DFT results

GGA-PBEsol predicts that NbCoNiSi2 (space group I-4m2) has a heat of formation of -0.6 eV/atom.